formula & symmetry & functional & energy of formation [eV per atom] \\
\hline
Cr$_2$Pd$_6$Pt & #69 & DFT-r2SCAN & -0.16 \\
C$_{14}$H$_{12}$N$_4$ & #2 & r²SCAN+rVV10 & 0.02 \\
Sc$_2$CoP & #11 & DFT-r2SCAN & -0.90 \\
RhPtAuIn & #216 & DFT-r2SCAN & -0.26 \\
Sr$_7$Al$_4$Ge$_9$ & #42 & DFT-r2SCAN & -0.57 \\
Tl$_2$PbCuF$_6$ & #2 & r²SCAN+U & -2.08 \\
YCu$_2$Au$_4$ & #139 & DFT-r2SCAN & -0.40 \\
YNi2Al5 & Immm & DFT-r2SCAN & -0.61 \\